Relaxed structures from a DFT study of these cases:
- an As vacancy with added H near the interface of Al2O3 on Ga-terminated GaAs(001)
- an As vacancy near the interface of Al2O3 on Ga-terminated GaAs(001)

They can include metastable forms and reference structures, such as a clean host or a free molecule. Learned potentials proposed many of the starting structures, and made any amorphous part.

A periodic cell (Al56As47Ga56H3O95), relaxed in r2SCAN:
257
Lattice="11.3358 0 0 0 11.3358 0 -0.0466 0.1965 31.2178" pbc="T T T"
O 1.741 4.098 0.247
Ga 8.648 8.705 0.177
Ga 8.162 2.74 0.279
Ga 5.79 5.487 0.346
Ga 2.566 8.838 0.259
Ga 0.111 11.266 0.334
Ga 5.261 0.482 0.496
Ga 2.855 2.91 0.993
As 9.795 4.304 1.404
As 1.245 7.168 1.491
As 7.037 7.274 1.49
As 4.084 10.079 1.722
As 9.864 10.075 1.755
As 1.315 1.352 1.924
As 6.943 1.473 1.89
As 4.348 4.451 1.976
Ga 8.43 5.753 2.939
Ga 11.196 2.978 3.017
Ga 5.581 8.617 3.02
Ga 2.668 5.856 3.063
Ga 11.267 8.549 3.071
Ga 8.415 0.055 3.225
Ga 2.753 0.029 3.317
Ga 5.673 2.975 3.357
As 9.807 1.585 4.526
As 1.291 4.37 4.472
As 9.811 7.144 4.464
As 4.126 7.251 4.481
As 4.161 1.528 4.635
As 7.097 4.454 4.589
As 1.283 9.946 4.602
As 6.952 9.975 4.553
Ga 11.208 0.117 5.937
Ga 5.549 5.826 5.92
Ga 11.226 5.769 5.933
Ga 8.397 8.556 5.934
Ga 5.566 0.092 6.016
Ga 2.691 2.966 5.968
Ga 8.433 2.976 6.004
Ga 2.74 8.598 6.003
As 4.138 4.396 7.341
As 9.796 10.02 7.338
As 1.273 1.528 7.376
As 6.993 1.54 7.377
As 9.828 4.386 7.411
As 1.299 7.185 7.378
As 6.948 7.207 7.384
As 4.114 10.038 7.423
Ga 2.658 0.107 8.836
Ga 8.396 0.099 8.782
Ga 11.2 2.932 8.82
Ga 5.541 2.96 8.767
Ga 2.733 5.796 8.792
Ga 8.373 5.796 8.809
Ga 5.549 8.636 8.827
Ga 11.22 8.631 8.793
As 4.117 1.537 10.174
As 9.783 1.495 10.24
As 1.293 4.376 10.169
As 6.957 4.36 10.202
As 4.102 7.241 10.23
As 9.777 7.253 10.212
As 6.988 10.054 10.211
As 1.226 10.041 10.298
Ga 5.525 0.115 11.595
Ga 2.667 2.931 11.563
Ga 8.332 2.9 11.63
Ga 11.206 5.801 11.564
Ga 5.587 5.854 11.595
Ga 2.704 8.655 11.717
Ga 8.38 8.663 11.693
Ga 11.11 0.098 11.783
As 9.843 4.32 12.946
As 4.059 4.425 12.875
As 1.309 1.542 13.067
As 6.877 1.53 13.07
As 1.179 7.205 13.081
As 6.933 7.283 13.051
As 4.239 10.018 13.067
As 9.588 10.123 13.32
Ga 8.45 5.815 14.231
Ga 5.352 2.999 14.309
Ga 2.87 0.176 14.394
Ga 2.668 5.722 14.363
Ga 11.235 2.99 14.465
Ga 11.175 8.701 14.56
Ga 5.927 8.99 14.744
Ga 7.951 0.195 14.904
As 6.931 4.433 15.515
As 4.141 7.201 15.569
As 1.558 10 15.787
As 9.817 1.646 15.927
As 1.412 4.274 15.929
As 9.756 7.014 15.93
As 4.131 1.651 15.956
Ga 6.239 0.564 16.785
Ga 5.408 5.68 16.873
Ga 0.109 0.159 16.979
Ga 8.265 3.206 17.04
H 6.532 7.933 17.065
Ga 0.259 5.963 17.22
Ga 2.826 8.277 17.241
Ga 2.363 2.633 17.567
O 6.612 7.27 17.786
O 1.144 7.569 17.889
O 7.084 2.047 17.966
H 4.905 4.901 18.14
Ga 8.644 6.552 18.066
O 5.341 10.996 18.095
O 1.255 1.186 18.197
O 8.759 4.577 18.314
O 11.029 10.358 18.416
O 4.178 8.352 18.7
O -0.025 5.033 18.839
Al 0.16 8.7 18.895
O 9.911 7.617 19.035
O 2.758 3.717 19.111
O 1.878 9.821 19.431
Al 5.879 7.752 19.472
Al 0.949 11.348 19.559
Al 5.245 0.264 19.658
Al 7.275 2.236 19.699
Al 9.952 4.042 19.672
Al 4.365 3.586 20.046
Al 1.288 4.674 20.016
O 7.645 6.86 19.956
Al 3.411 9.286 19.975
O 9.015 2.391 20.077
O 6.276 3.708 20.143
O 6.852 0.571 20.29
O 4.423 1.808 20.305
O 0.247 3.132 20.36
O 5.325 6.27 20.356
O 2.066 6.373 20.366
Al 9.11 7.646 20.63
O 6.2 9.164 20.553
Al 7.029 5.307 20.749
O 0.094 8.549 20.735
O 10.844 11.354 20.734
O 4.166 10.713 20.802
O 8.971 4.923 20.919
O 1.847 0.884 21.006
Al 3.695 6.406 21.09
O 8.85 9.346 21.069
Al 9.698 1.256 21.242
Al 7.414 10.421 21.231
O 3.608 4.528 21.342
O 3.784 8.217 21.303
Al 0.755 7.012 21.443
Al 3.507 0.88 21.541
O 0.244 5.303 21.564
Al 10.487 9.842 21.594
Al 0.916 2.225 21.699
O 8.558 0.31 22.145
O 9.829 7.124 22.196
Al 5.135 9.108 22.222
Al 9.952 5.264 22.424
O 6.789 5.243 22.519
O 10.722 1.886 22.57
O 2.101 2.888 22.819
O 6.5 10.279 22.825
O 3.613 6.404 22.987
Al 3.142 4.43 23.094
O 1.126 7.61 23.062
O 6.109 7.801 23.092
O 4.053 0.775 23.232
O 6.687 2.112 23.227
O 9.013 3.86 23.336
O 10.836 9.748 23.31
Al 5.463 6.118 23.435
Al 7.214 3.807 23.512
O 3.787 9.357 23.553
Al 7.699 0.342 23.729
O 4.776 4.306 23.734
Al 10.698 7.566 23.843
Al 2.735 7.844 23.794
Al 9.853 2.47 24.001
O 10.707 5.776 24.039
Al 7.203 8.821 24.133
O 1.554 0.722 24.219
Al 5.331 1.579 24.21
Al 3.122 10.874 24.363
O 8.321 10.172 24.504
Al 0.437 10.711 24.473
Al 1.571 2.62 24.606
O 2.14 4.445 24.613
O 8.8 7.792 24.734
O 8.788 1.38 24.824
O 11.182 3.083 24.958
O 1.818 9.717 24.994
O 6.453 0.475 25.159
O 6.894 4.222 25.186
O 5.335 6.264 25.171
Al 10.907 4.792 25.435
O 4.712 2.587 25.506
Al 5.093 4.405 25.54
O 2.391 7.19 25.496
Al 9.543 9.391 25.5
O 11.073 8.185 25.55
O 6.163 8.952 25.645
O 10.662 10.793 25.829
O 4.026 11.398 25.823
Al 2.295 5.464 26.064
Al 1.387 8.489 26.21
Al 7.814 1.15 26.404
O 2.038 2.284 26.365
O 9.432 5.149 26.352
Al 5.892 7.343 26.403
Al 5.671 10.534 26.356
Al 8.986 7.12 26.534
Al 3.704 1.692 26.578
O 3.78 4.827 26.71
Al 7.67 4.575 26.751
O 0.666 5.228 26.76
O 7.376 6.521 26.886
O 7.949 2.774 27.036
O 8.923 8.943 27.097
O 4.628 7.251 27.617
Al 10.562 11.097 27.563
O 6.715 11.485 27.579
O 9.102 0.695 27.8
Al 0.878 2.314 27.772
O 6.051 4.524 27.767
O 2.089 9.038 27.753
O 4.802 9.866 27.813
O 0.718 0.572 28.037
O 10.685 3.172 27.995
O 9.978 6.939 28.012
Al 10.411 5.189 28.117
O 4.343 1.645 28.196
Al 4.493 5.555 28.293
Al 9.032 2.635 28.431
Al 3.736 8.552 28.395
O 11.021 9.718 28.536
O 8.611 4.517 28.718
Al 9.672 8.568 28.79
Al 4.799 11.297 28.798
Al 1.422 10.362 28.947
O 1.885 2.875 29.103
O 2.982 5.474 29.104
Al 7.692 11.456 29.213
Al 6.935 4.838 29.284
O 3.012 11.303 29.32
Al 3.138 1.737 29.531
O 0.079 5.347 29.608
O 5.656 5.994 29.737
O 8.421 9.844 29.709
Al 1.707 4.606 29.796
O 8.281 1.847 29.877
O 3.517 8.542 30.074
O 6.005 11.449 30.076
H 10.766 0.96 30.4
O 9.777 7.737 30.486
O 1.163 10.154 30.728
O 6.902 4.214 30.921
O 3.948 1.995 31.047
Ga 10.846 6.27 31.169

A periodic cell (Al56As47Ga56H3O95), relaxed in r2SCAN:
257
Lattice="11.3358 0 0 0 11.3358 0 -0.0466 0.1965 31.2178" pbc="T T T"
Ga 8.64 8.699 0.171
Ga 8.156 2.734 0.281
O 1.731 4.092 0.258
Ga 2.563 8.829 0.256
Ga 0.103 11.254 0.33
Ga 5.782 5.482 0.354
Ga 5.257 0.472 0.495
Ga 2.847 2.9 0.996
As 9.793 4.293 1.397
As 1.242 7.156 1.486
As 7.037 7.263 1.491
As 4.082 10.066 1.717
As 9.86 10.059 1.752
As 1.309 1.336 1.919
As 6.941 1.457 1.888
As 4.343 4.436 1.978
Ga 8.426 5.734 2.931
Ga 11.189 2.96 3.006
Ga 5.575 8.6 3.011
Ga 2.661 5.838 3.057
Ga 11.261 8.529 3.065
Ga 8.407 0.032 3.219
Ga 2.746 11.345 3.307
Ga 5.668 2.955 3.353
As 9.8 1.562 4.512
As 1.286 4.346 4.462
As 9.808 7.119 4.455
As 4.125 7.231 4.471
As 6.946 9.947 4.547
As 4.156 1.503 4.626
As 7.096 4.432 4.581
As 1.279 9.924 4.592
Ga 11.197 0.09 5.919
Ga 11.219 5.739 5.92
Ga 5.545 5.801 5.904
Ga 8.387 8.518 5.923
Ga 5.558 0.061 6.003
Ga 2.683 2.936 5.954
Ga 8.429 2.947 5.99
Ga 2.737 8.573 5.988
As 4.136 4.367 7.317
As 9.784 9.988 7.315
As 1.259 1.498 7.357
As 6.987 1.508 7.358
As 9.829 4.346 7.399
As 1.298 7.154 7.355
As 6.951 7.159 7.382
As 4.111 10.006 7.412
Ga 5.534 2.927 8.739
Ga 2.64 0.074 8.808
Ga 8.385 0.063 8.759
Ga 11.196 2.897 8.816
Ga 8.372 5.733 8.808
Ga 2.724 5.755 8.764
Ga 5.55 8.598 8.807
Ga 11.208 8.592 8.755
As 4.081 1.529 10.131
As 9.774 1.45 10.223
As 1.297 4.342 10.159
As 6.966 4.274 10.206
As 4.1 7.191 10.195
As 9.799 7.191 10.181
As 6.982 10.02 10.19
As 1.198 10.007 10.258
Ga 5.497 0.119 11.517
Ga 5.562 5.765 11.546
Ga 2.66 2.91 11.573
Ga 11.217 5.749 11.571
Ga 2.646 8.581 11.639
Ga 8.43 8.628 11.628
Ga 8.337 2.804 11.674
Ga 11.097 11.399 11.767
As 9.857 4.26 12.95
As 4.089 4.373 12.897
As 6.989 7.178 12.928
As 4.132 10.025 12.926
As 6.841 1.397 13.092
As 1.273 1.529 13.057
As 1.213 7.157 13.078
As 9.602 10.046 13.287
Ga 8.484 5.769 14.229
Ga 5.402 2.948 14.33
Ga 5.832 8.867 14.319
Ga 2.813 0.15 14.363
Ga 2.775 5.76 14.38
Ga 11.22 2.947 14.535
Ga 11.204 8.662 14.542
Ga 7.466 10.873 14.709
As 6.96 4.422 15.528
As 4.261 7.264 15.606
As 1.545 9.998 15.793
As 9.725 1.522 15.873
As 4.074 1.637 15.923
As 1.452 4.306 15.922
As 9.802 7.007 15.885
Ga 6.037 0.274 16.653
Ga 0.101 0.198 16.98
Ga 8.493 3.3 16.976
Ga 5.613 5.829 16.976
Ga 0.282 5.978 17.228
Ga 2.866 8.323 17.262
Ga 2.347 2.665 17.579
H 6.268 2.884 17.771
O 6.729 7.063 17.935
O 1.152 7.599 17.866
O 7.005 2.315 18.042
H 4.927 4.839 18.038
Ga 8.586 6.634 17.968
O 5.173 11.031 18.138
O 1.264 1.211 18.199
O 8.83 4.639 18.296
O 11.054 10.375 18.415
O 4.194 8.338 18.7
O 0.019 5.084 18.863
Al 0.139 8.707 18.869
O 9.845 7.643 19.007
O 2.772 3.744 19.111
O 1.924 9.857 19.431
Al 5.986 7.71 19.503
Al 0.977 11.362 19.555
Al 5.232 0.309 19.695
Al 9.984 4.099 19.674
Al 7.274 2.322 19.833
Al 1.327 4.709 20.048
Al 3.465 9.322 19.959
O 9.023 2.419 20.065
Al 4.349 3.65 20.088
O 6.869 0.614 20.243
O 6.268 3.765 20.233
O 7.615 6.96 20.242
O 4.438 1.863 20.348
O 0.255 3.16 20.357
O 5.298 6.264 20.398
O 2.047 6.439 20.371
O 6.19 9.225 20.527
Al 9.137 7.694 20.651
O 0.076 8.571 20.701
O 10.861 11.388 20.724
Al 7.035 5.374 20.833
O 8.992 4.928 20.942
O 4.178 10.756 20.85
O 1.857 0.919 21.008
Al 3.671 6.468 21.099
O 8.872 9.394 21.092
Al 9.717 1.286 21.234
Al 7.421 10.448 21.218
O 3.512 4.57 21.347
O 3.786 8.267 21.314
Al 0.723 7.039 21.456
Al 3.505 0.922 21.573
O 0.287 5.3 21.601
Al 10.513 9.88 21.587
Al 0.921 2.256 21.698
O 8.547 0.368 22.129
O 9.918 7.142 22.187
Al 5.133 9.159 22.216
Al 9.982 5.269 22.436
O 10.73 1.911 22.571
O 6.804 5.272 22.59
O 2.1 2.901 22.838
O 6.506 10.324 22.814
O 3.603 6.445 22.997
Al 3.106 4.47 23.107
O 1.13 7.649 23.067
O 6.096 7.84 23.093
O 6.688 2.148 23.228
O 4.054 0.809 23.258
O 10.856 9.796 23.301
O 9.028 3.876 23.362
Al 5.448 6.155 23.439
Al 7.236 3.83 23.545
O 3.795 9.394 23.57
Al 7.698 0.356 23.721
O 4.744 4.337 23.731
Al 2.737 7.885 23.803
Al 10.722 7.575 23.853
Al 9.861 2.474 24.009
O 10.716 5.789 24.057
Al 7.204 8.834 24.13
O 1.561 0.741 24.239
Al 5.338 1.612 24.216
Al 3.127 10.9 24.38
O 8.326 10.184 24.492
Al 0.443 10.732 24.482
Al 1.572 2.632 24.619
O 2.114 4.469 24.628
O 8.805 7.803 24.729
O 8.786 1.391 24.825
O 11.183 3.084 24.977
O 1.823 9.736 25.007
O 6.454 0.495 25.158
O 6.878 4.228 25.209
O 5.332 6.286 25.176
Al 10.909 4.795 25.446
O 4.709 2.611 25.512
Al 5.077 4.429 25.529
O 2.388 7.21 25.504
Al 9.542 9.404 25.497
O 11.076 8.208 25.552
O 6.172 8.967 25.649
O 10.659 10.808 25.832
O 4.029 11.416 25.845
Al 2.288 5.486 26.076
Al 1.388 8.508 26.218
Al 7.813 1.162 26.405
O 2.042 2.302 26.38
O 9.429 5.154 26.358
Al 5.894 7.359 26.409
Al 5.67 10.548 26.355
Al 8.985 7.127 26.53
Al 3.71 1.712 26.589
O 3.777 4.849 26.715
Al 7.662 4.585 26.766
O 0.66 5.241 26.777
O 7.376 6.531 26.89
O 7.95 2.783 27.044
O 8.921 8.951 27.093
O 4.632 7.258 27.627
Al 10.561 11.105 27.565
O 6.711 11.498 27.58
O 9.098 0.7 27.805
Al 0.878 2.321 27.779
O 6.053 4.534 27.79
O 2.092 9.047 27.762
O 4.807 9.871 27.816
O 0.717 0.578 28.041
O 10.685 3.178 28.003
O 9.98 6.948 28.009
Al 10.416 5.199 28.118
O 4.347 1.66 28.206
Al 4.5 5.562 28.303
Al 9.032 2.644 28.438
Al 3.741 8.561 28.4
O 11.02 9.725 28.536
O 8.614 4.526 28.731
Al 9.67 8.574 28.786
Al 4.804 11.307 28.794
Al 1.423 10.369 28.946
O 1.882 2.875 29.115
O 2.998 5.463 29.128
Al 7.693 11.46 29.21
Al 6.939 4.848 29.301
O 3.015 11.306 29.319
Al 3.139 1.739 29.536
O 0.085 5.354 29.61
O 8.418 9.844 29.708
Al 1.709 4.606 29.808
O 5.665 6.01 29.752
O 8.281 1.849 29.88
O 3.522 8.535 30.078
O 6.007 11.45 30.076
H 10.752 0.947 30.401
O 9.773 7.735 30.482
O 1.163 10.149 30.726
O 6.895 4.21 30.931
O 3.945 1.988 31.056
Ga 10.841 6.269 31.166

A periodic cell (Al56As47Ga56H3O95, charge -2), relaxed in r2SCAN:
257
Lattice="11.3358 0 0 0 11.3358 0 -0.0466 0.1965 31.2178" pbc="T T T"
O 1.723 4.087 0.249
Ga 8.666 8.716 0.163
Ga 2.58 8.838 0.231
Ga 8.167 2.759 0.269
Ga 5.801 5.52 0.334
Ga 0.136 11.268 0.319
Ga 5.268 0.488 0.483
Ga 2.865 2.915 0.984
As 9.824 4.303 1.38
As 1.271 7.162 1.466
As 7.076 7.276 1.489
As 4.113 10.066 1.699
As 9.903 10.066 1.739
As 1.347 1.338 1.916
As 6.968 1.465 1.872
As 4.373 4.449 1.954
Ga 8.471 5.745 2.927
Ga 11.227 2.968 2.997
Ga 2.701 5.85 3.044
Ga 5.621 8.614 3.008
Ga 11.309 8.537 3.056
Ga 8.455 0.048 3.201
Ga 5.705 2.97 3.336
Ga 2.795 11.349 3.302
As 1.338 4.349 4.445
As 9.867 7.124 4.445
As 9.855 1.561 4.504
As 4.178 7.23 4.457
As 7.013 9.958 4.532
As 4.212 1.508 4.614
As 7.146 4.433 4.568
As 1.338 9.92 4.584
Ga 11.266 0.091 5.921
Ga 2.743 2.942 5.949
Ga 11.281 5.74 5.916
Ga 5.604 5.805 5.905
Ga 8.466 8.538 5.92
Ga 5.636 0.076 5.993
Ga 8.485 2.947 5.985
Ga 2.806 8.573 5.985
As 1.341 1.491 7.35
As 4.202 4.36 7.316
As 1.372 7.145 7.346
As 9.868 9.994 7.328
As 7.057 1.513 7.364
As 9.898 4.337 7.381
As 7.033 7.168 7.353
As 4.212 9.997 7.384
Ga 2.766 0.069 8.786
Ga 8.474 0.081 8.785
Ga 5.603 2.927 8.766
Ga 11.26 2.88 8.811
Ga 8.443 5.736 8.785
Ga 2.796 5.751 8.775
Ga 5.666 8.611 8.806
Ga 11.308 8.586 8.774
As 1.375 4.31 10.146
As 4.205 1.476 10.155
As 9.851 1.474 10.243
As 7.036 4.308 10.196
As 4.221 7.187 10.168
As 9.865 7.173 10.156
As 1.365 9.997 10.225
As 7.088 10.017 10.206
Ga 11.284 5.732 11.543
Ga 5.703 0.156 11.623
Ga 2.759 2.868 11.553
Ga 5.633 5.772 11.586
Ga 2.842 8.594 11.643
Ga 8.331 2.809 11.704
Ga 8.586 8.663 11.653
Ga 11.212 11.332 11.707
As 4.171 4.308 12.902
As 1.354 1.495 13.01
As 9.873 4.304 12.951
As 1.385 7.102 12.956
As 7.062 7.233 12.952
As 4.32 10.024 13.015
As 7.096 1.327 13.212
As 9.783 10.077 13.226
Ga 5.557 2.87 14.28
Ga 2.703 5.582 14.344
Ga 8.508 5.82 14.292
Ga 0.059 8.627 14.331
Ga 2.894 0.144 14.375
Ga 11.218 2.888 14.454
Ga 5.782 8.649 14.522
As 9.776 1.243 15.634
As 7.026 4.376 15.589
As 4.168 7.034 15.59
As 1.65 9.936 15.75
As 9.976 7.164 15.766
As 4.035 1.715 15.887
As 1.286 4.313 15.944
Ga 6.953 9.901 16.367
Ga 8.635 3.019 16.711
Ga 0.222 0.184 16.919
Ga 5.514 5.648 16.986
Ga 5.579 0.415 17.186
Ga 2.894 8.239 17.23
Ga 0.158 6.05 17.319
Ga 8.958 8.716 17.351
Ga 2.329 2.723 17.542
O 6.508 7.085 17.897
O 1.179 7.61 17.885
H 4.84 4.783 18.113
O 1.258 1.257 18.172
H 7.344 6.685 18.181
O 6.11 1.814 18.423
O 8.576 3.578 18.438
O 11.077 10.422 18.367
O 4.228 8.366 18.596
O 4.486 11.062 18.624
O 11.164 5.058 18.885
O 9.867 8 18.852
Al 0.387 8.846 18.943
O 2.727 3.795 19.058
O 1.956 9.929 19.388
Al 7.366 2.478 19.534
Al 5.839 7.732 19.55
Al 0.984 11.43 19.564
Al 9.899 3.868 19.708
Al 3.708 9.71 19.707
Al 5.292 0.748 19.8
Al 4.336 3.777 20.075
Al 1.261 4.724 20.05
O 7.537 6.971 20.145
O 6.276 3.86 20.162
O 0.225 3.132 20.34
O 1.892 6.505 20.318
O 6.933 0.607 20.381
O 8.963 2.358 20.387
O 5.178 6.285 20.416
Al 9.083 7.711 20.457
O 6.132 9.242 20.497
O 4.359 2.072 20.628
O 0.103 8.63 20.721
O 10.845 11.353 20.745
Al 7.045 5.382 20.793
O 8.963 4.944 20.853
O 1.831 0.93 21.024
Al 3.529 6.64 21.019
O 3.728 8.431 21.112
O 8.805 9.357 21.062
O 4.276 10.885 21.096
Al 7.361 10.438 21.219
O 3.32 4.67 21.268
Al 9.667 1.17 21.363
Al 0.603 7.045 21.469
O 0.292 5.249 21.649
Al 10.433 9.847 21.591
Al 3.455 0.995 21.692
Al 0.873 2.251 21.698
O 9.937 7.133 22.026
Al 4.973 9.315 22.124
O 8.609 0.194 22.278
Al 9.943 5.272 22.368
O 10.731 1.863 22.632
O 6.784 5.317 22.559
O 2.061 2.895 22.834
O 3.525 6.549 22.92
O 6.461 10.335 22.853
Al 3.001 4.522 23.019
O 5.98 7.914 23.023
O 1.05 7.652 23.084
O 6.671 2.153 23.235
O 9 3.881 23.317
Al 5.376 6.231 23.316
O 10.751 9.723 23.338
O 3.965 0.869 23.39
Al 7.209 3.85 23.481
O 4.653 4.387 23.621
O 3.682 9.437 23.558
Al 7.641 0.37 23.75
Al 10.636 7.632 23.828
Al 2.66 7.927 23.784
Al 9.823 2.492 24.011
O 10.604 5.837 24.02
Al 7.067 8.926 24.055
Al 5.306 1.667 24.213
O 1.479 0.746 24.262
Al 3.055 10.927 24.423
Al 0.365 10.727 24.471
Al 1.527 2.649 24.599
O 2.059 4.511 24.587
O 8.197 10.223 24.611
O 8.78 7.841 24.669
O 8.74 1.427 24.847
O 11.144 3.125 24.97
O 1.74 9.753 25.036
O 5.278 6.312 25.079
O 6.382 0.55 25.189
O 6.806 4.23 25.154
Al 4.995 4.479 25.399
Al 10.871 4.843 25.399
O 4.648 2.67 25.486
O 2.352 7.237 25.496
Al 9.463 9.413 25.488
O 11.011 8.186 25.586
O 6.072 8.987 25.612
O 10.588 10.812 25.823
O 3.959 11.422 25.909
Al 2.258 5.513 26.037
Al 1.327 8.506 26.224
O 9.39 5.153 26.341
Al 5.844 7.364 26.331
Al 5.62 10.565 26.342
Al 7.767 1.189 26.405
O 2.014 2.341 26.367
Al 8.966 7.131 26.487
Al 3.684 1.752 26.578
Al 7.598 4.6 26.697
O 3.764 4.893 26.671
O 0.626 5.275 26.746
O 7.337 6.537 26.798
O 7.918 2.814 27.049
O 8.869 8.939 27.094
Al 10.524 11.113 27.55
O 6.664 0.187 27.596
O 4.621 7.262 27.596
O 9.059 0.708 27.806
Al 0.858 2.326 27.762
O 6.066 4.558 27.81
O 2.077 9.043 27.761
O 4.81 9.875 27.828
O 0.69 0.582 28.015
O 10.672 3.185 27.991
O 9.934 6.942 27.996
Al 10.402 5.203 28.098
O 4.341 1.707 28.194
Al 4.525 5.566 28.274
Al 9.013 2.681 28.433
Al 3.74 8.569 28.381
O 10.998 9.729 28.513
O 8.648 4.538 28.774
Al 9.648 8.572 28.759
Al 4.831 11.348 28.753
Al 1.416 10.381 28.913
O 1.858 2.865 29.11
O 3.062 5.396 29.153
Al 7.692 11.479 29.203
Al 6.97 4.887 29.299
O 3.018 11.323 29.282
Al 3.137 1.748 29.521
O 0.113 5.376 29.576
O 5.709 6.069 29.74
O 8.416 9.862 29.709
Al 1.72 4.596 29.796
O 8.284 1.868 29.878
O 3.525 8.506 30.062
O 6.007 11.476 30.069
H 10.78 0.972 30.4
O 9.786 7.747 30.465
O 1.178 10.158 30.697
O 6.9 4.234 30.926
O 3.946 1.994 31.042
Ga 10.861 6.28 31.138
